First-principles data

DFT (PBEsol) predicts that CuLa2S6Ti (Fm-3m) has an E_f of -1.34 eV/atom.